[r2SCAN+SOC] luzonite Cu3AsS4, Ga substitutional on As (Ga_{As}), 1 in 5: density of states within about 0.4 eV of the Fermi level = 0.357 states/eV per atom
[DFT (PBEsol)] Na2PtS2 in Cmc21: volume = 19.9 Å³ per atom
[PBEsol+DMFT] Mn2RhGa in F-43m (remark: not the ground state): largest lasting moment of a d shell in the paramagnet = 3.471 μB, largest instantaneous moment of a d shell = 3.657 μB
[DFT (r2SCAN)] Au3V in I4/mmm, neutral Au-on-vanadium antisite defect (Au_{V}), 32-atom cell, Au-rich: defect formation energy = 0.04 eV